At the r2SCAN+rVV10 level, a (100)-oriented Fe₅Rh surface [C2/m] (12.9 Å film) shows a WF of 3.79 eV.
According to vdW-DF-cx, a Ta dopant on a Hf site (9-fold site) in Hf₃CuGa₃ [C2/m] (1 in 18) has a DOS within ~0.4 eV of E_F of 0.566 states/eV per atom.
At the PBEsol level, MgTiZn6 [P4/mmm] shows a DOS within ~0.4 eV of E_F of 0.541 states/eV per atom.
According to r2SCAN+SOC, a (100)-oriented BaAuSn surface [Imm2] (7.4 Å film) has a DOS within ~0.2 eV of E_F of 0.559 states/eV per atom.
According to MACE-MPA-0 (machine-learned potential), Hf₂C [R-3m] has a formation energy from the elements of -0.71 eV/atom.
According to r2SCAN, a neutral N-on-As antisite defect (next to 3 Ga and 1 In) in InGa₅N₄As₂ [Cm] (36-atom cell) has a DOS within ~0.4 eV of E_F of 0.034 states/eV per atom.
At the LAK level, a neutral Se vacancy in NiAs-type MgSe (36-atom cell, Se-rich) (remark: doubtful: it includes the strain energy of another functional's geometry) shows a formation energy of 4.41 eV.
According to r2SCAN, VSe [P6₃/mmc] (remark: not the ground state) has a DOS within ~0.4 eV of E_F of 0.189 states/eV per atom, a degree of spin polarisation around E_F of 50.39 % and a maximum local spin moment of 2.655 μ_B.
According to r2SCAN, Zr substituting for In in Nb3In [Pm-3n] (1 in 8) has a lattice parameter along the a axis of 5.312 Å, a mean dopant-site bond length (CN = 12) of 2.981 Å and a relative change in mean atomic volume of 0.304 %.
At the r2SCAN level, Al substituting for Sn (site 1 of 3) in LaPtSn2 [P21/m] (1 in 16) shows a DOS within ~0.4 eV of E_F of 0.361 states/eV per atom.
At the PET-OMAD-S (machine-learned potential) level, a neutral Ti vacancy (next to 2 C and 4 N) in Ti₃NbC₂N₂ [Cmmm] (32-atom cell, from the pure elements) shows a formation energy of 4.67 eV.
At the r2SCAN level, the neutral O self-interstitial in K₄ThO₄ [C2/m] (27-atom cell) shows a net μ_spin per cell of 2 μ_B and a maximum local spin moment of 0.927 μ_B.
According to mBEEF, a (100)-oriented LaRhAsO surface [P4/nmm] (6.1 Å film) (remark: doubtful: it includes the strain energy of another functional's geometry) has a surface energy of 1.00 J/m^2.
According to DD-PBE0, a Ti dopant on a Zn site in chalcopyrite ZnGeAs₂ [I-42d] (1 in 8) (remark: doubtful: the moment doesn't fit the electron count, so bands are partly filled on this k-mesh) has a calculated HOMO-LUMO gap of 0.000 eV, a net μ_spin per cell of 1.75 μ_B and a maximum local spin moment of 1.122 μ_B.
According to PBEsol, a neutral Mg vacancy in RbMg4Sb3 [P4/mmm] (32-atom cell, from the pure elements) has a formation energy of 2.13 eV.
At the r2SCAN level, Zn₃CdSSe₂Te [Ima2] shows a reciprocal of the direction-averaged inverse hole effective mass of 0.275 m_e and a ΔH_mix relative to Cd₄SSe₂Te (Amm2) and Zn₄SSe₂Te (Amm2) of 14.71 meV atom⁻¹.
At the LDA level, a Li dopant on an Ag site in α-AgGaO₂ [R-3m] (1 in 7) shows a calculated largest energy gap near the Fermi level of 0.958 eV and a calculated HOMO-LUMO gap of 0.958 eV. Experimentally, undoped AgGaO2 (α, delafossite, R-3m) has a band gap of 2.38 eV.
According to r2SCAN, a neutral Ti vacancy (site 2 of 2) in TiWN₂ [P3m1] (32-atom cell, from the pure elements) has a formation energy of 2.81 eV.
According to PBEsol, a neutral Sn-on-Cu antisite in Ni6AuCu2Sn3 [I4/mmm] (24-atom cell) has a DOS within ~0.4 eV of E_F of 0.523 states/eV per atom.
At the OFR2 level, L12 UAl₃ (remark: not the ground state) shows a DOS within ~0.4 eV of E_F of 1.027 states/eV per atom, a degree of spin polarisation around E_F of 37.75 % and a maximum local spin moment of 1.993 μ_B.
At the HSE06 level, Co₃Ni [Pm-3m] shows a calculated bandgap of 0.00 eV.
According to r2SCAN+D4, a (110)-oriented Ca₃Zn₂Si₄ surface [C2/m] (7.7 Å film) has a WF of 3.52 eV.
At the LDA level, a Si dopant on an In site in InGaAlSb₃ [P2] (1 in 4) (remark: doubtful: it includes the strain energy of another functional's geometry) shows a substitution energy E_sub of 1.05 eV.
According to PBEsol, PtNi₂CuAl₄ [Pmmm] has a lattice parameter along the a axis of 2.940 Å, a cell parameter along the b axis of 5.794 Å and a unit cell dimension c of 5.949 Å.